Calculated properties

Bi2Ge2O7 (space group Fd-3m) | HSE06 | crystallographic density D$_{x}$ 8.607 g cm⁻³ | ⟨d$_{NN}$⟩ 2.004 Å | a 10.14 Å | ⟨d⟩ from the Ge site to its 6 NNs 1.932 Å
monoclinic Sn$_{2}$ZnO$_{3}$ (space group P2$_{1}$/m) | LDA | m$_{h}$* (harmonic average over directions) 0.828 m₀
monoclinic PSN (space group C2/m) | r2SCAN | average volume per atom 13.4 Å3/atom
cubic Nb$_{6}$MnMg (space group Pm$\bar{3}$), -2.4% [111] uniaxial strain | HSE06 | computed bandgap energy 0.00 eV
rhombohedral BaReF$_{6}$ (space group R$\bar{3}$) | PBEsol | crystallographic density D$_{x}$ 3.930 g cm⁻³ | ⟨d$_{NN}$⟩ 2.031 Å | a 6.394 Å | unit-cell parameter c 15.66 Å | ⟨d⟩ from the Ba site to its 6 NNs 2.567 Å
tetragonal Mg$_{2}$Co$_{2}$Sn (space group P4/mbm) | PBEsol | v$_{t}$ (polycrystal) 2.605 km/s | Debye temperature from elastic constants 342.8 K
Mg4NiO5 (space group C2/m), spins parallel | PBEsol | average volume per atom 9.2 Å3/atom
trigonal In$_{5}$AlP$_{4}$As$_{2}$ (space group P3m1) | HSE06 | computed direct gap E$_{g}$,dir 1.030 eV | m$_{h}$* (harmonic average over directions) 0.192 m₀
gamma-MgH2 (space group Pbcn) | PBEsol | m$_{h}$* (harmonic average over directions) 1.079 m₀
monoclinic RhPbS (space group P2$_{1}$/c) | PBEsol | average volume per atom 19.4 Å3/atom
trigonal TiAs$_{2}$O$_{6}$F$_{2}$ (space group P$\bar{3}$m1) | GW (G₀W₀@r2SCAN) | computed bandgap energy 4.81 eV
rhombohedral Al$_{7}$P$_{2}$As$_{2}$Sb$_{3}$ (space group R3m) | PBEsol | enthalpy of formation -0.27 eV/atom
trigonal ordered HgSe$_{0.8}$Te$_{0.2}$ (space group P3m1), -1.5% [0001] uniaxial strain | PBEsol | computed bandgap energy 0.00 eV
Ga2Al4P3As3 (space group Pm), -1.5% biaxial strain in the (001) plane, other dimensions held | PBEsol | conduction-band effective mass 0.32 m₀
SrLa2HfO6 (space group R-3) | LAK | conduction-band effective mass 0.61 m₀
C3H20N4O10 (space group Fmm2), at 3 GPa | rVV10 | conduction-band effective mass 0.63 m₀
stannite Cu2HgSnSe4 (space group I-42m) | MVS | E$_{onset}$ (α = 10 μm⁻¹) 1.576 eV | spectral reflectance at 589 nm 25.95 % | 589 nm refractive index 2.746 | k (589 nm) 0.895 | 193 nm refractive index 2.023 | k (193 nm) 1.567
cubic Nb$_{6}$GaPb (space group Pm$\bar{3}$) | SevenNet-0 (machine-learned potential) | average volume per atom 18.5 Å3/atom
hexagonal CsPbCO$_{3}$H (space group P$\bar{6}$m2), at 4.5 GPa | LDA | conduction-band effective mass 0.08 m₀
CuSnSi2O6 (space group R-3) | EV93 | electronic density of states near the Fermi level (within about 0.4 eV) 0.266 states/eV per atom
tetragonal IrAg$_{2}$Ni (space group I4/mmm) | r2SCAN | crystallographic density D$_{x}$ 12.99 g cm⁻³ | ⟨d$_{NN}$⟩ 2.671 Å | a 3.777 Å | unit-cell parameter c 8.361 Å | ⟨d⟩ from the Ag site to its 12 NNs 2.768 Å
orthorhombic ordered Sr$_{0.5}$Ca$_{1.5}$IrAgN (space group Pmma) | HSE06 | electronic density of states near the Fermi level (within about 0.4 eV) 0.331 states/eV per atom
rhombohedral TaNb$_{2}$W$_{4}$Ru (space group R$\bar{3}$m) | PBEsol | electronic density of states near the Fermi level (within about 0.2 eV) 0.602 states/eV per atom | modulus of rigidity (Hill average) 116.1 GPa | aggregate Young's modulus Y (VRH) 304.6 GPa | C11 416.6 GPa | C12 189.6 GPa | C13 196.9 GPa
cubic Cr$_{2}$AgS$_{4}$ (space group Fd$\bar{3}$m), ↑↑↓↓ spin order | mBEEF | magnetization M 0.00 μB/atom
tetragonal YSc$_{2}$As$_{3}$ (space group I4/mmm) | r2SCAN | a 3.974 Å | unit-cell parameter c 16.77 Å | crystallographic density D$_{x}$ 5.062 g cm⁻³ | ⟨d$_{NN}$⟩ 2.746 Å
hexagonal ScNbN$_{2}$ (space group P6$_{3}$/mmc) | PET-OMAD-S (machine-learned potential) | average volume per atom 10.6 Å3/atom
C26H18Se2 (space group P-1), at 1 GPa | HSE06+D3(BJ) (remark: doubtful) | conduction-band effective mass 6.67 m₀
orthorhombic Cr$_{6}$FeCoB$_{4}$ (space group Amm2), under biaxial strain of -0.8% in the (001) plane | PBEsol | average volume per atom 8.8 Å3/atom
tetragonal germanium(IV) sulfide (space group I$\bar{4}$2d) | DD-RSH-CAM | computed bandgap energy 4.47 eV; vs observed: GeS2 (amorphous): optical gap 3.15 eV
monoclinic ordered Cs$_{0.25}$Rb$_{0.25}$K$_{0.5}$Cl (space group P2/m) | rSCAN | computed direct gap E$_{g}$,dir 5.502 eV
trigonal CaYAg$_{2}$Sn$_{2}$ (space group P$\bar{3}$m1) | r2SCAN | enthalpy of formation -0.58 eV/atom
orthorhombic CsKSb$_{3}$ (space group Fmmm) | MS-PBEl (remark: doubtful: it includes the strain energy of another functional's geometry) | enthalpy of formation -0.35 eV/atom